rev-vdW-DF2 predicts that AlH<sub>3</sub>Cl(ads) → AlH<sub>2</sub>Cl(ads) + H(ads) on Al-terminated D023-ZrAl<sub>3</sub>(110) (remark: this method puts whole depositions too far uphill) has a reaction energy (each species adsorbed separately) of -0.31 eV. rev-vdW-DF2 gives the reaction H2* + Cl* → HCl* + H* on Si-terminated IrSi(011) (axes b < a < c) precovered with 8.9 Cl per nm² (cell cross-section 1.57 nm^2) (remark: not checked against measurements) a reaction energy (each species adsorbed separately) of -0.26 eV.